Calculated properties

r²SCAN gives orthorhombic CaNiGe2 (Cmcm, no. 63) an average Bader charge of Ca of 1.40 e, an average Bader charge of Ni of -0.50 e and an average Bader charge of Ge of -0.45 e.

GW (G0W0 from HSE06) gives trigonal SiAs4Te7 (P-3m1, no. 164) a calculated lowest direct bandgap of 0.42 eV, a Z(VBM) of 0.77 and a spectral weight of the quasiparticle peak at the CBM of 0.77.

r²SCAN gives orthorhombic Fe6PdPt5 (Immm, no. 71) a C44 of 104 GPa, a C55 of 143 GPa and a C66 of 102 GPa.

r2SCAN + SOC gives CaSF (Cmce) an energy separation of the spin-split valence bands of 0.00 meV, an α (VB spin splitting) of 0.00 eV Å, a conduction-electron spin splitting of 0.00 meV and a coefficient α of the linear-in-k spin splitting in the conduction band of 0.00 eV Å.

r²SCAN gives Ca3Al4Si2 (C2/m) an ε2 at 3 eV excluding the intraband (Drude) term of 16 and an ε2 at 5 eV excluding the intraband (Drude) term of 6.1.

r2SCAN+rVV10 shifted to the HSE06 gap predicts that triclinic C24H40CoN2Si2 (P-1, no. 2) has a calculated onset–gap separation (E_onset − E_gap) of 1.53 eV, a direct absorption onset at α = 10 μm⁻¹ of 3.86 eV, a direct optical absorption coefficient α at λ = 589 nm of 0.00 per μm and a limiting efficiency of a 0.5-micrometre-thick solar cell based on the direct absorption spectrum of 1.0 %.

r²SCAN gives Li2BaPa2O7 (I4/mmm) a n(O 2p) per atom summed over filled states of 4.8 and an occupied O 2p band center relative to the valence band maximum of -1.96 eV.

r²SCAN predicts that LaYMg (Cmcm) has a closest Y–Mg contact distance of 3.32 Å and a closest La–Mg contact distance of 3.40 Å.

r²SCAN gives ZnNb2Se4 (C2/m) (remark: metallic, and in good metals electrons carry most of the heat) a B/G ratio of 2.38, a longitudinal sound velocity of 4.35 km/s, a S-wave velocity VS of 2.26 km/s, a mean sound speed of 2.52 km/s, a Debye temperature TD of 276 K and an amorphous limit of the lattice thermal conductivity of 0.66 W/m-K.

r2SCAN+rVV10 predicts that rhombohedral CsTl2SbBr6 (R3, no. 146) has a Vzz at the Cs nucleus of 5.79 ×10²¹ V/m², an electric field gradient asymmetry η at the cesium nucleus of 0.00, a Cs quadrupolar coupling constant CQ (absolute value) of 0.480 MHz, a highest zero-field quadrupole resonance frequency of the Cs nuclei of 0.103 MHz, a Vzz at the Sb nucleus of -0.42 ×10²¹ V/m² and an electric field gradient asymmetry η at the antimony nucleus of 0.00.

r²SCAN predicts that orthorhombic MnInHfS3 (Cmcm, no. 63) has a K0 of 43 GPa.

In experiments on Mn3Si (Fm-3m), the formation enthalpy is -114 kJ/mol (298 K). r²SCAN gives cubic trimanganese silicide (Pm-3n, no. 223) a ΔEf of -0.17 eV per atom.